Calculated properties

With PET-OMat-S (machine-learned potential), we obtain for a (100)-oriented surface of monoclinic ruthenium nickel germanide (RuNiGe₂) (P2₁, #4) (9.4 Å slab) a surface energy γ of 1.3 J/m^2.
Calculations on a (010)-oriented surface of mohite (Cu₂SnS₃) (5.7 Å slab) with DFT-PBEsol yield a surface energy γ of 0.5 J/m^2.
With DFT-PBE, we obtain for a (10-10)-oriented surface of trigonal NbRu₃Al₂ intermetallic (P-3m1, #164) (7.5 Å slab) a surface energy γ of 2.5 J/m^2.
With DFT-PBEsol, we obtain for a (010)-oriented surface of orthorhombic cadmium tin oxide (Cd₂SnO₄) (Pbam, #55) (14.9 Å slab) a surface energy γ of 1.0 J/m^2.
Calculations on a (010)-oriented surface of orthorhombic cobalt nickel boride (CoNiB₂) (Amm2, #38) (4.4 Å slab) with PET-OMat-S (machine-learned potential) yield a surface energy γ of 2.8 J/m^2.
Calculations on a (10-10)-oriented surface of trigonal Mg₆SeTe₅ (P-3m1, #164) (10.7 Å slab) with DFT-PBEsol yield a surface energy γ of 0.7 J/m^2.
Calculations on a (11-20)-oriented surface of rhombohedral zirconium ruthenium nitride (ZrRuN₂) (R-3m, #166) (4.9 Å slab) with rev-vdW-DF2 (remark: doubtful: it includes the strain energy of another functional's geometry) yield a surface energy γ of 3.2 J/m^2.
With PW91, we obtain for a (110)-oriented surface of CsCl-type AgCd (9.4 Å slab) (remark: doubtful: it includes the strain energy of another functional's geometry) a surface energy γ of 0.7 J/m^2.